PBEsol ΔSCF on r²SCAN+rVV10 geometries predicts that a Cl atom (in C2H6ClSi; bonded to Si, and to Zr of the surface) of reacted SiMe2Cl2 (split into C2H6ClSi (on O and Zr) and Cl (on Zr)) on clean m-ZrO₂(-111) (adsorbed at an areal density of 0.75/nm²) (remark: its lab check passed, but had no case like this; other products may be lower) has a Cl 2p3/2 binding energy (referenced to the vacuum level of the adsorbate-free surface, calibrated to one measured line) of 205.01 eV.